the gas-phase dissociative electron attachment e⁻ + YH(OMe)2 → Y(OMe)2⁻ + H was studied in ωB97M-V//ωB97X-D3(BJ) (remark: not checked against measurements), where its thermochemical threshold Eth(0 K) equals 2.23 eV.
Within CCSD(T)//ωB97X-D3(BJ), the gas-phase dissociative electron attachment e⁻ + Al(NCO) → Al + NCO⁻ (remark: not checked against measurements) is found to have a thermochemical threshold Eth(0 K) of 1.71 eV.